Computed values

We ran PET-OMat-S+D3(BJ) (machine-learned potential) on tetragonal HfO2 (remark: without LO-TO splitting) and found that its highest zone-center phonon is 670 cm-1. In the lab, HfO2 (monoclinic, P21/c) shows a highest zone-centre phonon of 774 cm⁻¹ (highest Raman-active mode, Raman spectroscopy).
We ran GGA-PBEsol on rutile GeO2 in P42/mnm (+1.6% uniaxial strain along [100]) (remark: without LO-TO splitting) and found that its highest zone-center phonon is 820 cm-1. When unstrained GeO2 (rutile, P42/mnm) is measured, the highest zone-centre phonon is 870 cm⁻¹ (single crystal, B2g, Raman).